First-principles data

When the reaction OH* + EtSH → SEt* + H2O (EtSH = ethanethiol) on a-SiO2 slab with 4.1 surface OH per nm² (in-plane cell area 1.45 nm², pressure of the gas 10 Pa) is calculated with transition-state theory on r2SCAN+rVV10 (remark: this method missed its lab check on sticking probabilities; one patch of a glass that a learned potential made; the slab has a lower form), the lg(r_net / s⁻¹) per site, competing pathways excluded, T = 150 °C is -13.1, the lg(r_net / s⁻¹) per site, competing pathways excluded, T = 250 °C is -10.7, the lg(r_net / s⁻¹) per site, competing pathways excluded, T = 350 °C is -9.0 and the lg(r_net / s⁻¹) per site, competing pathways excluded, T = 450 °C is -7.8.

When gaseous SnMe2(OMe)2 (name: dimethoxodimethyltin) is calculated with binary-encounter-Bethe (BEB) theory on Hartree-Fock orbitals with an ωB97M-V threshold (remark: not checked against measurements), the total ionization cross section at an incident electron energy of 70 eV is 17.7 Å², the total ionization cross section at an incident electron energy of 100 eV is 17.5 Å², the total ionization cross section at an incident electron energy of 200 eV is 14.1 Å², the total ionization cross section at an incident electron energy of 500 eV is 8.34 Å² and the total ionization cross section at an incident electron energy of 1000 eV is 5.07 Å².

We ran TASK on an N vacancy near the interface of SiO2 on Si3N4 (4.6 Å into the amorphous Si3N4 from interface 1, at a site bonded to 3 Si) (remark: one site in one model; shallow levels aren't counted) and found that its preferred charge state for a Fermi level at the valence band top of amorphous Si3N4 is 1 e and its stable charge q with the Fermi energy at the amorphous Si3N4 conduction-band edge is -3 e.

We ran PBE0-D3(BJ)//ωB97X-D3(BJ) on gaseous Hf(NMe2)(OMe) (name: (dimethylamido)(methoxo)hafnium) (remark: not checked against measurements) and found that its vertical ionisation energy (VIE) is 6.10 eV and its adiabatic ionization energy is 5.74 eV.